DFT results

The (110) surface of HfAgCuIn (F-43m) (6.9 Å film) was studied in DFT-HSE06, where its theoretical band-gap energy equals 0.00 eV.
The (110) surface of WRu2Si (P4/mmm) (8.1 Å film) was studied in HSEsol+SOC, where its theoretical band-gap energy equals 0.00 eV.
Within rVV10, a two-dimensional crystal of BaSeS (Cmcm, no. 63) (1 layer) is found to have a cleaving energy of 0.48 J m-2.
InAl$_2$P$_2$As (P6$_3$mc, no. 186) was studied in DFT-HSE06, where its theoretical band-gap energy equals 1.54 eV.
Within r2SCAN+D3(BJ), the (100) facet of sodium lithium zinc oxide NaLiZnO$_2$ (C2/m, no. 12) (5.3 Å film) is found to have a conduction band minimum below the vacuum level of 1.56 eV.
Pb substituting for In (PbIn) in indium selenide In$_2$Se (P$\bar{3}$m1, no. 164) (1 in 18) was studied in OFR2 (remark: doubtful: it includes the strain energy of another functional's geometry), where its substitution energy equals 0.27 eV.
Within DFT-r2SCAN, vanadium substituting for W in TaW$_2$Mo$_5$ intermetallic (I4/mmm, no. 139) (1 in 8) is found to have a substitution energy of -0.29 eV.
The (11$\bar{2}$0) facet of Pd$_3$Au$_2$In$_2$Sn intermetallic (R3m, no. 160) (6.6 Å film) was studied in DFT-PBEsol, where its average nearest-neighbour interatomic distance equals 2.680 Å, its film thickness (nucleus to nucleus) equals 5.084 Å and its shortest interatomic contact equals 2.604 Å.
the manganese cobalt germanide MnCo$_2$Ge (P4/mmm, no. 123) was studied in DFT-r2SCAN, where its near-Fermi-level density of states (DOS, window half-width ≈ 0.4 eV) equals 0.446 states/eV per atom, its spin polarisation of the electronic states near the Fermi level equals 42.05 %, its Hill shear modulus equals 104.8 GPa, its VRH Young's modulus equals 269.0 GPa, its second-order elastic constant C$_{11}$ equals 360.9 GPa and its second-order elastic constant C$_{12}$ equals 94.50 GPa.
The neutral Ca vacancy (VCa) in Ca$_2$MgCu$_2$ intermetallic (P$\bar{3}$m1, no. 164) (30-atom cell, from the pure elements) was studied in DFT-r2SCAN (remark: doubtful), where its formation energy E$_f$ equals 1.82 eV.
Within DFT-HSE06, Fe substituting for In (FeIn) (site 3 of 3) in In$_6$NPAs$_4$ (C2, no. 5) (1 in 24) is found to have a theoretical highest occupied to lowest unoccupied eigenvalue gap of 0.186 eV, a total spin moment m$_s$ of the cell of 5 μB and a largest atomic spin magnetic moment of 3.673 μB.
Within DFT-r2SCAN, Cu substituting for Ni (4-fold site) in CaLa2Ni4Ga2 (C2/m) (1 in 12) is found to have a substitution energy of 0.22 eV.
Within DFT (LDA), LaLuCr$_2$CSi$_2$ (Cmcm, no. 63) (remark: doubtful: it includes the strain energy of another functional's geometry) is found to have a heat of formation of -0.47 eV per atom.
Cd$_4$HgS$_4$Se (Cm, no. 8) was studied in DFT-HSE06, where its shortest interatomic contact equals 2.545 Å.
Within BLYP, Sc$_4$CSe$_2$S (I$\bar{4}$m2, no. 119) is found to have a near-Fermi-level density of states (DOS, window half-width ≈ 0.4 eV) of 0.418 states/eV per atom.
Within DFT-HSE06, the lead oxide Pb$_3$O$_4$ (P2$_1$/c, no. 14) is found to have a theoretical band-gap energy of 3.00 eV. Measurements on Pb3O4 (red lead, P42/mbc) find a band gap of 2.14 eV.